With HSE06, we obtain for FeCo3N [Pm-3m, No. 221] (-1.2% [110] uniaxial strain) a near-Fermi-level density of states (DOS, window half-width ≈ 0.2 eV) of 0.083 states/eV per atom, a DOS spin polarization near EF of -21.09 % and a maximum local spin moment of 3.407 μ_B.
Calculations on tribromofluoromethane [Pnma, No. 62] (at a pressure of 3 GPa) with HSE06+D3(BJ) yield a computed smallest direct gap of 4.699 eV and a hole effective mass mh* harmonically averaged over directions of 2.209 mₑ.